ordered In₀.₂₅Al₀.₇₅As (No. 156), neutral As vacancy (site 2 of 4), 32-atom cell / GGA-PBEsol (remark: doubtful: the moment doesn't fit the electron count, so bands are partly filled on this k-mesh) / calculated gap between filled and empty levels 0.000 eV
Sr₂AlBiO₆ (No. 87) / DD-r2SCANH / calculated gap between filled and empty levels 3.177 eV
ordered Hg₀.₆Zn₀.₄Te (No. 8), neutral Hg vacancy (site 1 of 3), 30-atom cell / r2SCAN+D4+SOC / calculated gap between filled and empty levels 0.000 eV
SnPtSe₄ (No. 164) / r2SCAN+D3(BJ)-ATM / calculated gap between filled and empty levels 0.000 eV
orthorhombic Ga₂Se₃, neutral Se self-interstitial, 45-atom cell / GGA-PBEsol / calculated gap between filled and empty levels 0.095 eV
tetragonal BaO₂, Sc substitutional on Ba, 12.5% Sc / r²SCAN / calculated gap between filled and empty levels 1.389 eV
LiMgFeO₃ (No. 5), Sn substitutional on Fe, 1 in 8 / r2SCANh (remark: doubtful: the k-mesh, or the interpolation on it, may be too coarse) / calculated gap between filled and empty levels 0.249 eV
TiAl2Br8 (C2/c), Si substituting for Al, 1 in 8 / r²SCAN / calculated gap between filled and empty levels 0.278 eV
MgMoN2 (P63/mmc), V substituting for Mo, 1 in 8 / r2SCAN-L / calculated gap between filled and empty levels 0.000 eV
FeSi-type RuGe, Sn substitutional on Ru, 1 in 16 / HSE / calculated gap between filled and empty levels 0.000 eV / net spin moment of the cell 2 μB / largest spin moment on one atom 0.413 μB
TaP (No. 109), Nb substitutional on Ta, 25% Nb / GGA-PBEsol / calculated gap between filled and empty levels 0.000 eV
TlSe-type In₀.₅Ga₀.₅Te, Ca substitutional on In, 1 in 8 / GGA-PBEsol / calculated gap between filled and empty levels 0.000 eV
VTe₄, Mn substitutional on vanadium in a sheet, 1 in 4 / r²SCAN (remark: doubtful: the moment doesn't fit the electron count, so bands are partly filled on this k-mesh) / calculated gap between filled and empty levels 0.000 eV
NbOBr₃ (No. 113), Se substitutional on Br (1-fold site), 1 in 24 / GGA-PBEsol / calculated gap between filled and empty levels 0.320 eV
pyrochlore Ca₂Nb₂O₇, Ru substitutional on Ca, 1 in 8 / LDA / calculated gap between filled and empty levels 0.055 eV
CaTiN2 (Pmmn), Si substituting for N (6-fold site), 1 in 16 / LDA / calculated gap between filled and empty levels 0.000 eV
ordered W₀.₇₅Mo₀.₂₅SeTe (No. 187), Ta substitutional on Mo, 1 in 4 / optB88-vdW / calculated gap between filled and empty levels 0.000 eV
CsKMgPb (Ama2) / GGA-PBEsol / calculated gap between filled and empty levels 0.017 eV
ZrRu₂Sn (No. 123), neutral Ru vacancy, 32-atom cell / PBE0 / calculated gap between filled and empty levels 0.000 eV
Si₈CGe₇ (No. 8) / HSE / calculated gap between filled and empty levels 0.139 eV
K2Pd3Te4 (Fmmm), Br substituting for Te, 1 in 16 / rev-vdW-DF2 / calculated gap between filled and empty levels 0.000 eV
Pb₇S₂Se₅ (No. 12) / GGA-PBEsol / calculated gap between filled and empty levels 0.160 eV
ordered PbSnS₁.₅Se₀.₅ (No. 166) / optB86b-vdW (remark: doubtful: the k-points may have missed a band edge, or a crossing of bands) / calculated gap between filled and empty levels 0.047 eV
CaMg₂Ti₂O₇ (No. 44), neutral Ti vacancy, 24-atom cell / PBE0 / calculated gap between filled and empty levels 2.133 eV / net spin moment of the cell 4 μB / largest spin moment on one atom 0.878 μB
cristobalite-type GeO₂ (No. 92), Ag substitutional on Ge, 1 in 8 / DD-PBE0 / calculated gap between filled and empty levels 2.329 eV / net spin moment of the cell 1 μB / largest spin moment on one atom 0.416 μB
beta′-MoO₃, La substitutional on Mo (site 2 of 2), 1 in 8 / HSE / calculated gap between filled and empty levels 1.753 eV / net spin moment of the cell 3 μB / largest spin moment on one atom 0.768 μB
SnGe6 (P-1), neutral Ge-on-Sn antisite, 28-atom cell / HSE / calculated gap between filled and empty levels 0.200 eV
ordered In₀.₂₅Ga₀.₇₅As₀.₂₅Sb₀.₇₅ (No. 25), neutral As on the Sb site (site 3 of 3), 32-atom cell / GGA-PBEsol / calculated gap between filled and empty levels 0.000 eV
antiperovskite Ti₃InN, O substitutional on N, 1 in 8 / N12 / calculated gap between filled and empty levels 0.000 eV
Cs₃Au₂I (No. 123), neutral Cs vacancy (next to 4 Au, 6 Cs and 4 I), 24-atom cell / r²SCAN / calculated gap between filled and empty levels 0.000 eV
orthorhombic SiSe₂, Cu substitutional on Si, 1 in 12 / DD-RSH-CAM / calculated gap between filled and empty levels 0.954 eV / net spin moment of the cell 1 μB / largest spin moment on one atom 0.546 μB
Pb₇S₅Se₂ (No. 139), neutral Pb on the Se site, 28-atom cell / HSE / calculated gap between filled and empty levels 0.000 eV